[r²SCAN+SOC] CuAuSr₂ in P2₁/m, no. 11, La replacing Sr (La_Sr) (next to 3 Au and 4 Cu), site fraction 1/16: D(E) averaged from about 0.4 eV below to about 0.4 eV above E_F = 0.550 states/eV per atom
[r²SCAN+SOC] PbYb(110) surface in P4/mmm, no. 123, t_film = 10.0 Å: E_vac − E_F = 3.21 eV
[DFT-HSE06] HfAg₃F₇ in Cm, no. 8: bulk modulus K = 42 GPa
[DFT-PBEsol] AlCuNi(010) surface in Cmcm, no. 63, t_film = 5.9 Å: calculated energy band gap = 0.00 eV
[DFT-PBEsol] pyrite-type GeN₂, Se replacing N (Se_N), site fraction 1/16: substitution energy E_sub = 5.71 eV
[MS0] In₃Zn₄La₂Mg in C222, no. 21, Ag replacing In (Ag_In) (4-fold site), site fraction 1/9 (remark: doubtful: it includes the strain energy of another functional's geometry): substitution energy E_sub = 0.73 eV
[HSEsol] CoPtO₂ delafossite, Sb replacing Co (Sb_Co), site fraction 1/7: D(E) averaged from about 0.4 eV below to about 0.4 eV above E_F = 0.326 states/eV per atom
[DFT-r2SCAN] FeCo5Al6 in Cmmm, (010) surface, 18.0 Å film: surface energy = 2.62 J/m²
[DFT-r2SCAN] Fe(0001) surface in R3̄m, no. 166, t_film = 13.5 Å: calculated energy band gap = 0.00 eV; vs measured: bulk Fe (phase not stated): band gap 0 eV (a metal, no gap)
[PBEsol+SOC] MgSeO4 in Pnma, H substituting for O (site 3 of 3), 1 in 32: total spin magnetic moment of the cell = 1 μB, largest single-site spin moment (m_max) = 0.271 μB, maximum magnitude of the site-projected orbital moment = 0.002 μB
[DFT-PBEsol] Ni₃Te₂Se₄ in C2/m, no. 12: lowest zone-center optical phonon frequency (negative if imaginary) = 71.87 cm⁻¹
[DFT-HSE06] Cr₃V₄ in Cm, no. 8: D(E) averaged from about 0.2 eV below to about 0.2 eV above E_F = 0.770 states/eV per atom